{"formula": "(100)-oriented tetragonal WTi3C4 surface", "sg": "I4/mmm, No. 139", "case": "6.4 Å film", "xc": "HSE06", "remark": "doubtful: it includes the strain energy of another functional's geometry", "E_surf [J/m2]": 1.66}
{"formula": "ZrMo3C2N2", "sg": "C2/m", "case": "(010) surface, 5.9 Å film", "xc": "r2SCAN", "E_surf [J/m2]": 2.44}